DFT results

tetragonal Ag<sub>2</sub>LaLi in P4/mmm by PW91 (remark: doubtful: the cell and its end members may not have kept one structure) => energy of mixing from LiAg and LaAg in the Pm-3m structure 129.1 meV/atom